Calculated properties

1. hydroxylated (101) surface of α-cristobalite SiO2, 4.9 OH nm⁻², all single silanols, reaction O-Cu(acac)* + H2 → O-CuH* + Hacac (co-reactant's ligand exchange; following O-H* + Cu(acac)2 → O-Cu(acac)* + Hacac; the grafted Cu is bonded to one O of the surface), in-plane supercell area 1.63 nm²: ωB97M-V//r2SCAN+rVV10 with a CCSD(T) cluster correction (remark: r2SCAN+rVV10 missed its lab check on barriers) activation barrier relative to the adsorbed state 1.33 eV, apparent activation energy (TS relative to the separated reactants) 1.18 eV
2. Rh (Fm-3m), solute Ru on the (111) surface, unreconstructed, with the B step (close-packed, with a triangular microfacet), on the vicinal (332) surface with terraces 12.3 Å wide, one Ru per 8.0 Å of step, with Ru in place of a top-layer Rh atom in the terrace's middle: LDA on rescaled PBEsol geometries local magnetic moment on Ru 0.0 μB
3. a-InGaZnO (In:Ga:Zn = 4:1:1), O atom (bonded to 3 In and 1 Zn at 1.88 to 2.24 Å), defect-free, melt-quenched sample 7: LAK on r2SCAN geometries (remark: such values missed their lab check; a learned potential made the glass) nuclear quadrupole coupling constant C_Q of ¹⁷O -1.05 MHz
4. adsorbate-free GaN(10-10), etch step F2(g) → 2 F (each on 1 Ga) (F2 breaking its F-F bond), A_cell = 0.99 nm²: r2SCAN+rVV10 (remark: charges from the smooth valence density) total Bader charge of the gas-derived atoms in the adsorbed product state -1.45 e
5. CH3C(O)CHC(CH2)O(a) → CH2C(O)CHC(CH2)O(a) + H(a) on the Ir(100) facet: optB88-vdW//rev-vdW-DF2 (remark: not checked against measurements) reaction energy at infinite separation of the adsorbed species -0.43 eV
6. germanium-I, substitutional Cd (Cd(Ge)), most stable configuration of each charge state: r2SCAN meta-GGA (remark: one charge would lose its carrier to a band) (0/-1) defect level above the top of the valence band 0.00 eV, pressure derivative of the (0/-1) level position above the valence-band maximum 1 meV/GPa, pressure coefficient of EC − ε(0/-1) 45 meV/GPa; vs experiment: Ge (Fd-3m): defect level above the valence band 0.06 eV (for Cd, acceptor, first ionization level (E1))
7. pristine bixbyite In2O3(111) surface, ligand transfer O* + SOF2 → O-SOF* + F*, which hands F to a top In atom (originally bonded to 5 O), 1.78 nm² slab cell: r2SCAN+rVV10 (remark: not checked against measurements; a higher saddle may lie on the way; a ligand has nearly transferred in the adsorbed state) activation barrier relative to the adsorbed state 1.09 eV, overall energy barrier (largest energy rise from any state to any later state) 1.09 eV
8. amorphous HfO2 with 6.7 OH per nm², Zr atom (in Cl3Zr; bonded to 3 Cl, and to 2 O of the surface) of the adsorbed product of the step O-H* + ZrCl4 → O-ZrCl3* + HCl, coverage 0.84 per nm²: PBEsol ΔSCF on r2SCAN+rVV10 geometries (remark: not checked against measurements; one small patch, and a learned potential made the glass; the product may have lower forms; less sure for a transition metal in a compound) Zr 3d5/2 CLS relative to Zr coordinated to 4 Cl in an isolated ZrCl4 molecule -2.91 eV
9. clean Cu(111), N atom (bonded to H and 2 C, and to Cu of the surface) of intact adsorbed HNEtMe, at a coverage of 1.14/nm²: RPBE ΔSCF on r2SCAN+rVV10 geometries (remark: not checked against measurements) core-level N 1s binding-energy shift (relative to N bonded to H and 2 C in gaseous HNEtMe, after adding the adsorbate-free surface's work function) -0.31 eV
10. normal C–C bond with one extra F close to the SiO2/4H-SiC interface on the polar faces (model 4), distance from interface 1 1.1 Å, within 4H-SiC, (0001) Si-face in contact with SiO2: r2SCAN meta-GGA (remark: one site in one model; a metastable level in HSE06; the passivant doesn't stay bonded at the defect; the defect moves or rebonds away from this site; its depth differs with its charge; the same calculation in HSE06 missed its lab check) defect level (0/-1) above EV of 4H-SiC 0.51 eV
11. reaction Ru(EtCp)2* → Ru(EtCp)* + (EtCp)* on Ru(0001) precovered with 3.8 CO per nm², slab cell with a surface area of 1.59 nm²: RPBE//rev-vdW-DF2 (remark: the clean surface's value is doubtful; the saddle is mainly another motion than the bond's breaking) ΔETS relative to the clean surface (gas-phase reference for both) -0.41 eV
12. individual aluminum atom adsorbed on the (110) surface of tungsten under an equibiaxial compressive strain of 3%: RPBE (remark: not checked against measurements) adatom migration barrier for hopping in the most favorable direction 0.499 eV